DFT results

When the C-O pair (C_Si–O_N) in β-silicon nitride [P6₃/m, #176] (Cs geometry, charge q = 0) is calculated with PBEsol at r²SCAN's lattice, the average C–N bond length over 3 bonds to the defect C is 1.442 angstrom and the average O–Si bond length over 2 bonds to the defect O is 1.645 angstrom.